Simulation summary

| Formula | Case | Method | Remark | log₁₀(r(TiN(100))/r(Si3N4)), T = 150 °C | log₁₀(r(TiN(100))/r(Si3N4)), T = 250 °C | log₁₀(r(TiN(100))/r(Si3N4)), T = 350 °C |
|---|---|---|---|---|---|---|
| adsorbate-free TiN(100) versus a-Si3N4 with coverages of 4.3 NH2 nm⁻² and 4.3 NH nm⁻² | initial uptake of tricarbonyl(2,3-dimethylbutadiene)ruthenium after the inhibitor butanethiol (100 Pa; a full layer wherever it stays), precursor at 10 Pa | transition-state theory on rev-vdW-DF2//r²SCAN+rVV10 (no better than guessing on published processes) | this method missed its lab check on sticking probabilities; first steps on ideal surfaces, not a film's selectivity; one patch of a glass that a learned potential made; the slab has a lower form; this approach missed its lab check on selectivity; uptake on TiN(100) may be too low | -51.3 | -42.1 | -35.8 |